DFT results

CoAg in P-6m2, spins alternating (0001) planes by revPBE (remark: doubtful: it includes the strain energy of another functional's geometry) → ΔE vs. the FM-initialized calculation 22.61 meV per Co atom
Co3 Pd1 in Imm2, #44, ferromagnetic (100) sheets with alternating magnetization by GGA-PBE (remark: doubtful: it includes the strain energy of another functional's geometry) → ΔE vs. the FM-initialized calculation 265.1 meV per Co atom
AuCo2Sn in P-6m2, no spin by LDA (remark: doubtful: it includes the strain energy of another functional's geometry) → ΔE vs. the FM-initialized calculation 83.50 meV per Co atom
Ag2 Co1 O4 Sn1 in C2/m, #12, ferromagnetic (010) sheets with alternating magnetization by PW91+U (remark: doubtful: it includes the strain energy of another functional's geometry) → ΔE vs. the FM-initialized calculation -0.79 meV per Co atom
Co in Fm-3m, #225, nonmagnetic calculation by WC (remark: doubtful: it includes the strain energy of another functional's geometry) → ΔE vs. the FM-initialized calculation 177.8 meV per Co atom